First-principles data

[WC] Ag5Al3 (P-4m2), Si substituting for Al (next to 8 Ag and 4 Al), 1 in 12 (remark: doubtful: it includes the strain energy of another functional's geometry): substitution energy E_sub = 0.83 eV